Computed values

Calculations on I elimination from cyclo[CH(SiI2)CHCHCHCH]* to give cyclo[CH(SiI)CHCHCHCH]* + I* on the Si-terminated (011) face of IrSi (b < a < c) with RPBE//rev-vdW-DF2 yield an activation energy from the adsorbed reactant of 0.06 eV.

Calculations on the gas-phase dissociative electron attachment e⁻ + MgMe(NH2) → Mg(NH2) + CH3⁻ with CCSD(T)//ωB97X-D3(BJ) (remark: not checked against measurements) yield a thermochemical threshold at 0 K of 2.70 eV.